Simulation summary

When one impact of a neutral 50 eV Ar atom on unpassivated a-Al₂O₃ (incident along the normal, aimed at a point 0.1 Å from the highest Al atom, on a line that passes 0.10 Å from Al 0.5 Å below the top and 1.69 Å from O at the top, slab at 0 K, depths below the host's highest atom, negative above it) is calculated with r2SCAN molecular dynamics (remark: one trajectory, not a mean; a learned potential made the glass), the kinetic energy (KE) of the substrate atoms at a simulation time of 259 fs is 14.03 eV.

We ran r2SCAN+rVV10 on a parallel bilayer of GaSe-type AlSe on PtSe2 with its upper layer shifted 1/6 of the cell's long diagonal from AbC CaaC stacking (sites lettered from the bottom, anions in capitals, strained to a common lattice, AbC AbbA is at 1/3) (remark: not checked against measurements) and found that its energy relative to AbC AbbA stacking is 42.84 meV per unit cell, its vertical separation between the closest atomic planes of neighboring layers is 3.622 Å and its dipole potential step (upper vacuum relative to lower vacuum) is 136.0 mV.

We ran hybrid DFT (HSE06) on an Ag atom occupying a Si lattice site (AgSi) in 3C-silicon carbide (3C polytype, charge -2, spin 1/2, about C3v symmetry, nucleus: C with 3 Si at 1.80 to 1.81 Å and 1 Ag at 2.15 Å, 3.51 Å from the atom with the most spin, mean of 3 alike) and found that its isotropic ¹³C hyperfine coupling constant is 4.64 MHz, its dipolar ¹³C hyperfine coupling constant T (A∥ = a_iso + 2T) is 5.16 MHz, its integrated spin magnetization in the atom's Voronoi volume is 0.051 electrons, its s-projected spin magnetization within the atom's PAW sphere is 0.002 electrons and its N_p↑ − N_p↓ in the atom's PAW sphere is 0.027 electrons.

When Ga on Si's site in Ni2Si (Pnma) (rich limits set by the pure elements or spontaneous vacancies, ignoring other compounds) is calculated with optB86b-vdW on r2SCAN geometries (remark: not checked against measurements), the solution energy of Ga under Ni-rich conditions, relative to bulk Ga is -1.18 eV and the solution energy of Ga under Si-rich conditions, relative to bulk Ga is 0.43 eV.

We ran rev-vdW-DF2 on the reaction Cu(C2H5)* + H* → Cu* + C2H6* on Al/Cu-terminated η2-CuAl(001) (axes b < c < a) (remark: this method missed its lab check; a lower minimum lies just before the saddle) and found that its E_a relative to separately adsorbed reactants is 1.06 eV.

We ran optB88-vdW on rev-vdW-DF2 geometries on an ordered monolayer of the phosphonic acid C6H7O3P (R-PO(OH)2 → RPO3H* + H*, R = phenyl, H* on a surface anion) on pristine (110) surface of rutile GeO₂ (3.74 molecules per nm², 2 per cell) (remark: this kind of calculation missed its lab check; sensitive to the slab's thickness; such changes were mostly too negative; a proton has passed between the heads, so the equation gives their average form) and found that its surface-dipole contribution to the work function change on coating (vacuum-level step, no band bending) is -2.68 eV.

We ran RPBE//r2SCAN+rVV10 on the reaction Cl* + AlMe2* → AlMe2Cl (ligand's removal by a reducing agent's fragment; following AlMe2Cl → AlMe2* + Cl*; the grafted Al is bonded to three Cu of the surface) on adsorbate-free Cu(111) (0.88 nm² cell) (remark: not checked against measurements) and found that its reaction energy to the separated products is -0.30 eV, its ΔE(ads. products), pre-desorption reaction energy is -0.21 eV and its energy of desorption of the gaseous product is -0.08 eV.

We ran DFT (r2SCAN) on InP (P63mc) (wurtzite structure, in shear on (0001) along [1-100], other stresses relaxed) (remark: on a k-mesh that may miss the band edges) and found that its calculated E_g at 38.5% strain in shear is 0.00 eV.

We ran DFT-PBEsol on isolated Ir(ads) on biaxially strained Ag(111) (ε = −1.5%, compressive) (remark: the same calculation in r2SCAN+rVV10 missed its lab check on metal adatoms; functionals disagree on its spin) and found that its adatom adsorption energy E_ads (gas-phase atom as zero, negative if bound) is -3.869 eV.

We ran r2SCAN-D4//ωB97X-D3(BJ) on the gas-phase ligand exchange MgCp2 + AlH3 → MgHCp + AlH2Cp (remark: not checked against measurements) and found that its ΔH of reaction at 298 K is 55.9 kJ mol⁻¹.

We ran rev-vdW-DF2//r2SCAN+rVV10 on the ligand transfer F* + Al(C2H5)3 → C2H5* + AlF(C2H5)2, which hands C2H5 to a top Zr atom (originally bonded to 5 F and 3 O) on fluorinated monoclinic ZrO2(-111), with 18.0 F per nm² (1.33 nm² cell) (remark: not checked against measurements; the starting site has a lower form; the surface is metastable, as it has a lower form) and found that its pre-reaction adsorption energy, negative for a bound state is -0.74 eV, its overall reaction energy, separated reactants to separated products is 0.09 eV, its reaction energy to the adsorbed products, referenced to the separated reactants, excluding desorption is -1.20 eV and its ΔE_des of the gaseous product is 1.30 eV.

When a Zn atom (bonded to 3 O at 1.86 to 1.93 Å) in amorphous 5:1:6 indium-gallium-zinc oxide (defect-free, quenched sample 5) is calculated with DFT (r2SCAN) (remark: such values missed their lab check; a learned potential made the glass), the zinc-67 quadrupolar coupling C_Q is 49.5 MHz and the electric field gradient asymmetry parameter is 0.35.